DFT results

| Formula | System | Functional | Remark | Result |
|---|---|---|---|---|
| (2×2)-O_hcp/Ru(0001) at θ_O = 0.25 | C atom (bonded to 3 H and Si; one of 3 alike) of intact adsorbed SiMe3(OH), coverage 0.99 per nm² | r2SCAN ΔSCF on r2SCAN+rVV10 geometries | its lab check passed, but had no case like this; the hole is probably overscreened in this small cell | C 1s BE (vs. EF, one-point calibration to experiment) 284.02 eV |
| bare InAs (110) substrate | C atom (in CH3O; bonded to 3 H and O) of the adsorbed product of the step MeOH → OMe* + H* (MeOH dissociates at a bond to H), coverage 0.64 per nm² | HSE06 ΔSCF on r2SCAN+rVV10 geometries | its lab check passed, but had no case like this; the product may have lower forms | EB(C 1s) (adsorbate-free surface E_vac = 0, calibrated to one experimental line) 289.96 eV |
| bare h-La₂O₃(0001) | C atom (bonded to 3 H and Si; one of 3 alike) of intact adsorbed SiMe3(NMe2), coverage 0.83 per nm² | PBEsol ΔSCF on r2SCAN+rVV10 geometries | its lab check passed, but had no case like this; a little less sure, as it converged slowly | EB(C 1s) (adsorbate-free surface E_vac = 0, calibrated to one experimental line) 288.95 eV |
| amorphous HfO2 between Ti3AlC(001) electrodes | C atom (bonded to 5 Ti at 2.04 to 2.10 Å; 2.1 Å from the defect's centre; 1.9 Å into the electrode from the electrode's outer plane) at a Ti vacancy (in the electrode's outer plane) in a stack | PBEsol ΔSCF on r2SCAN geometries | atoms' shifts narrowly missed their lab check; one small model of the interface; the stack's own moments are left out | Fermi-level-referenced C 1s binding energy (calibrated with one measured line) 282.10 eV; shift in the carbon 1s binding energy from its average in the interior of the electrode in the structure without the defect -0.35 eV; C 1s initial-state shift with respect to the average binding energy in the electrode interior of the defect-free stack -0.21 eV; contribution of final-state effects to the carbon 1s XPS shift from the mean peak position inside the electrode of the defect-free system -0.14 eV |
| hydroxylated monoclinic HfO₂(001) surface (7.6 bridging OH/nm²) | C atom (bonded to H and 2 C; one of 3 alike) of intact adsorbed pyridine, coverage 0.95 per nm² | PBEsol ΔSCF on r2SCAN+rVV10 geometries | its lab check passed, but had no case like this | EB(C 1s) (adsorbate-free surface E_vac = 0, calibrated to one experimental line) 290.71 eV |
| bare GaN (101̄0) substrate | C atom (bonded to 3 H and C; C-C 1.53 Å; one of 3 alike) of intact adsorbed SiH3(NiPr2), coverage 1.01 per nm² | PBEsol ΔSCF on r2SCAN+rVV10 geometries | its lab check passed, but had no case like this; at best metastable, as a reacted form is lower | EB(C 1s) (adsorbate-free surface E_vac = 0, calibrated to one experimental line) 290.49 eV |
| hydroxyl-covered (0001) face of alpha-Al₂O₃ bearing 15.3 bridged OH groups per square nanometre | C atom (in a molecule with no bond to the surface; bonded to 3 H and C) of intact adsorbed Pt(MeCp)Me3, coverage 0.73 per nm² | HSE06 ΔSCF on r2SCAN+rVV10 geometries | its lab check passed, but had no case like this | EB(C 1s) (adsorbate-free surface E_vac = 0, calibrated to one experimental line) 289.83 eV |
| Ge(100)-p(2×2) (clean, buckled dimers) | C atom (bonded to N and 2 C; one of 2 alike) of intact adsorbed benzotriazole, coverage 0.78 per nm² | PBEsol ΔSCF on r2SCAN+rVV10 geometries | its lab check passed, but had no case like this; less sure, as electrons probably drifted into a level that the hole pulls down | EB(C 1s) (adsorbate-free surface E_vac = 0, calibrated to one experimental line) 291.31 eV |